First-principles data

| compound | system | method | remark | result |
|---|---|---|---|---|
| clean Ru(0001) | reaction C3H7O* + H2O → iPrOH + OH* at a full inhibitor layer of isopropanol (bound by iPrOH → C3H7O* + ½ H2; 3.8 per nm²), cell footprint 1.57 nm² | r2SCAN+rVV10 | this method missed its lab check on layers' densities and losses; a lower path may exist; a structure isn't fully relaxed; includes a rearrangement of the surface | activation barrier from the adsorbed state 0.61 eV |
| (101) surface of α-cristobalite SiO2 with 4.9 single Si-OH groups per nm² | reaction O-H* + RuCp2 → O-Ru(C5H5)* + CpH (RuCp2 = bis(cyclopentadienyl)ruthenium), in-plane cell area 1.63 nm², pressure of the gas 10 Pa | transition-state theory on rev-vdW-DF2//r2SCAN+rVV10 | this method missed its lab check on sticking probabilities | activation energy of the reaction from the adsorbed state, from the local Arrhenius slope at 250 °C 1.66 eV; log10 k_fwd (k_fwd in s⁻¹, adsorbed reactant) at 250 °C -3.5; log10 of the reverse rate constant in s⁻¹ at 250 °C 7.9; log10 of the site-normalised forward rate (s⁻¹) at 250 °C, reverse step neglected -10.3 |